Calculations on (C₃H₆O)(Br₂) (C2/c, No. 15) with r2SCAN+D4 yield an E_f of -0.3 eV atom⁻¹.
Calculations on KPd2SiTe4 (I-42m) with r2SCAN meta-GGA yield an E_f of -0.4 eV atom⁻¹.